{"formula": "InGaZnO4", "sg": "P2/m", "case": "vacancy of In, Ga and Zn ordered in rows, charge -2, spin 1/2, on the In site with 6 O at a mean 2.19 Å, about Cs symmetry, nucleus: In with 6 O at 2.11 to 2.29 Å, 3.97 Å from the atom with the most spin, mean of 2 alike", "xc": "HSE06", "remark": "the isotropic part lacks core polarization", "smallest-magnitude principal component of the indium-115 hyperfine interaction [MHz]": -2.48, "A(¹¹⁵In) principal value (second largest in magnitude) [MHz]": -3.18, "largest-magnitude principal value of the ¹¹⁵In hyperfine tensor [MHz]": -3.26}
{"formula": "bixbyite indium(III) oxide", "sg": "Ia-3", "case": "defect pair of a Zn dopant on an In site and the H interstitial, charge +1, spin 1/2, on the In site with 6 O at a mean 2.19 Å, about C1 symmetry, nucleus: In with 6 O at 2.13 to 2.29 Å, 4.79 Å from the atom with the most spin", "xc": "HSE06", "remark": "the isotropic part lacks core polarization", "smallest-magnitude principal component of the indium-115 hyperfine interaction [MHz]": -42.6, "A(¹¹⁵In) principal value (second largest in magnitude) [MHz]": -46.9, "largest-magnitude principal value of the ¹¹⁵In hyperfine tensor [MHz]": -47.1}